crystal	space group	functional	enthalpy of formation [eV atom⁻¹]
tetragonal Ta₄Cr₃WN₄	I4mm, No. 107	r²SCAN	-0.8